Simulation summary

derived from HSE06 and from r²SCAN's bands fitted to HSE06's (with spin-orbit coupling) predicts that BN [P63/mmc] (temperature: 300, bands: hse06, carriers: holes, doping: 19) has a calculated band gap with spin-orbit coupling of 5.62 eV. Experimentally, it has a band gap of 6.4 eV (hexagonal, approximate).